orthorhombic YCoSi (Pnma) | r²SCAN | energy above hull 51 meV/atom
monoclinic Na₂Ca₃BiO₆ (C2/m) | r²SCAN | energy above hull 51 meV/atom | cohesive energy 4.64 eV/atom | density 4.79 g/cm³ | formation energy with spin-orbit coupling -2.290 eV/atom
monoclinic Hf₂AuGa₃ (Cm) | r²SCAN | energy above hull 30 meV/atom
hexagonal Ba₇As₃ (P6₃mc) | r2SCAN+rVV10 | energy above hull 15 meV/atom
monoclinic K₂CeThTe₄ (P2/m) | r2SCAN+rVV10 | energy above hull 25 meV/atom
tetragonal Ba₅Ge₂As (I4/mcm) | r²SCAN | energy above hull 34 meV/atom | cohesive energy 3.44 eV/atom
ZnIn8 (I4/mmm) | r²SCAN | energy above hull 78 meV/atom
tetragonal NbV₃Ru₄ (P4/mmm) | r²SCAN | energy above hull 21 meV/atom